Simulation summary

When the Ta-Au compound TaAu (P4/nmm, No. 129) is calculated with r2SCAN, the C$_{abs}$/V of a small sphere in water (400–700 nm) is 14 μm²/μm³ and the C$_{abs}$/V of a small sphere in water (700–1350 nm) is 5.9 μm²/μm³.

We ran r2SCAN on the Ti-Ta-Mo compound Ti$_6$Ta$_2$Mo (P$\bar{3}$, No. 147) and found that its C$_{abs}$/V of a small sphere in water (400–700 nm) is 12 μm²/μm³ and its C$_{abs}$/V of a small sphere in water (700–1350 nm) is 3.2 μm²/μm³.

We ran r2SCAN on yttrium copper silicide (YCuSi) (I4$_1$md, No. 109) and found that its C$_{abs}$/V of a small sphere in water (400–700 nm) is 27 μm²/μm³ and its C$_{abs}$/V of a small sphere in water (700–1350 nm) is 5.7 μm²/μm³.

When YSc2 (Cmcm) is calculated with r2SCAN, the C$_{abs}$/V of a small sphere in water (400–700 nm) is 19 μm²/μm³ and the C$_{abs}$/V of a small sphere in water (700–1350 nm) is 5.8 μm²/μm³.

We ran r2SCAN on the Zr-Ag-Zn compound Zr$_2$AgZn$_{16}$ (R3m, No. 160) and found that its C$_{abs}$/V of a small sphere in water (400–700 nm) is 9.7 μm²/μm³ and its C$_{abs}$/V of a small sphere in water (700–1350 nm) is 5.0 μm²/μm³.

We ran r2SCAN on the Ca-Mg-Ag compound Ca$_3$MgAg$_2$ (P4/mmm, No. 123) and found that its C$_{abs}$/V of a small sphere in water (400–700 nm) is 43 μm²/μm³ and its C$_{abs}$/V of a small sphere in water (700–1350 nm) is 6.7 μm²/μm³.

When the Ca-Ni-Cu compound CaNiCu (Cm, No. 8) is calculated with r2SCAN, the C$_{abs}$/V of a small sphere in water (400–700 nm) is 20 μm²/μm³ and the C$_{abs}$/V of a small sphere in water (700–1350 nm) is 6.2 μm²/μm³.

We ran r2SCAN on the Sr-Sc-In compound SrSc$_2$In$_9$ (P4/mmm, No. 123) and found that its C$_{abs}$/V of a small sphere in water (400–700 nm) is 14 μm²/μm³ and its C$_{abs}$/V of a small sphere in water (700–1350 nm) is 2.9 μm²/μm³.

We ran r2SCAN on yttrium copper germanide (YCu$_4$Ge$_2$) (Cmmm, No. 65) and found that its C$_{abs}$/V of a small sphere in water (400–700 nm) is 21 μm²/μm³ and its C$_{abs}$/V of a small sphere in water (700–1350 nm) is 6.3 μm²/μm³.

We ran r2SCAN on ThSiS (I4/mmm, No. 139) and found that its C$_{abs}$/V of a small sphere in water (400–700 nm) is 13 μm²/μm³ and its C$_{abs}$/V of a small sphere in water (700–1350 nm) is 9.4 μm²/μm³.

We ran r2SCAN on Hf6ZrAl (Amm2) and found that its C$_{abs}$/V of a small sphere in water (400–700 nm) is 17 μm²/μm³ and its C$_{abs}$/V of a small sphere in water (700–1350 nm) is 4.4 μm²/μm³.

When the Sc-Zr-Pd compound ScZr$_2$Pd$_9$ (P4/mmm, No. 123) is calculated with r2SCAN, the C$_{abs}$/V of a small sphere in water (400–700 nm) is 7.4 μm²/μm³ and the C$_{abs}$/V of a small sphere in water (700–1350 nm) is 1.1 μm²/μm³.

When the Ca-Mg-In compound Ca$_5$MgIn$_4$ (P4/mmm, No. 123) is calculated with r2SCAN, the C$_{abs}$/V of a small sphere in water (400–700 nm) is 26 μm²/μm³ and the C$_{abs}$/V of a small sphere in water (700–1350 nm) is 6.0 μm²/μm³.

When Y$_8$C$_3$OSe$_3$ (R$\bar{3}$m, No. 166) is calculated with r2SCAN, the C$_{abs}$/V of a small sphere in water (400–700 nm) is 15 μm²/μm³ and the C$_{abs}$/V of a small sphere in water (700–1350 nm) is 12 μm²/μm³.

When scandium iridium aluminum silicide (Sc$_2$Ir$_4$AlSi$_3$) (P$\bar{4}$m2, No. 115) is calculated with r2SCAN, the C$_{abs}$/V of a small sphere in water (400–700 nm) is 14 μm²/μm³ and the C$_{abs}$/V of a small sphere in water (700–1350 nm) is 6.3 μm²/μm³.

When the Y-Zn-In compound Y$_2$Zn$_3$In (Fmmm, No. 69) is calculated with r2SCAN, the C$_{abs}$/V of a small sphere in water (400–700 nm) is 23 μm²/μm³ and the C$_{abs}$/V of a small sphere in water (700–1350 nm) is 6.8 μm²/μm³.

We ran r2SCAN on LaY2Pt9 (R-3m) and found that its C$_{abs}$/V of a small sphere in water (400–700 nm) is 12 μm²/μm³ and its C$_{abs}$/V of a small sphere in water (700–1350 nm) is 4.1 μm²/μm³.

When the La-Ni-Sn compound LaNiSn (P$\bar{6}$2m, No. 189) is calculated with r2SCAN, the C$_{abs}$/V of a small sphere in water (400–700 nm) is 12 μm²/μm³ and the C$_{abs}$/V of a small sphere in water (700–1350 nm) is 3.8 μm²/μm³.

When the Pd-Pt-Au compound PdPtAu (C2/m, No. 12) is calculated with r2SCAN, the C$_{abs}$/V of a small sphere in water (400–700 nm) is 17 μm²/μm³ and the C$_{abs}$/V of a small sphere in water (700–1350 nm) is 2.8 μm²/μm³.

We ran r2SCAN on the Sr-Rh-Cu-In compound SrRhCuIn (R3m, No. 160) and found that its C$_{abs}$/V of a small sphere in water (400–700 nm) is 27 μm²/μm³ and its C$_{abs}$/V of a small sphere in water (700–1350 nm) is 6.4 μm²/μm³.

We ran r²SCAN+rVV10 on zirconium antimonide (ZrSb) (P6$_3$/mmc, No. 194) and found that its C$_{abs}$/V of a small sphere in water (400–700 nm) is 15 μm²/μm³ and its C$_{abs}$/V of a small sphere in water (700–1350 nm) is 5.9 μm²/μm³.

We ran r2SCAN on magnesium bismuth nitride (Mg$_2$BiN) (R$\bar{3}$m, No. 166) and found that its C$_{abs}$/V of a small sphere in water (400–700 nm) is 22 μm²/μm³ and its C$_{abs}$/V of a small sphere in water (700–1350 nm) is 2.2 μm²/μm³.

When barium niobium sulfide (Ba$_3$Nb$_2$S$_7$) (I4/mmm, No. 139) is calculated with r²SCAN+rVV10, the C$_{abs}$/V of a small sphere in water (400–700 nm) is 9.3 μm²/μm³ and the C$_{abs}$/V of a small sphere in water (700–1350 nm) is 15 μm²/μm³.

When the Co-Ti-In compound Co$_2$TiIn (Fm$\bar{3}$m, No. 225) is calculated with r2SCAN, the C$_{abs}$/V of a small sphere in water (400–700 nm) is 8.8 μm²/μm³ and the C$_{abs}$/V of a small sphere in water (700–1350 nm) is 4.8 μm²/μm³.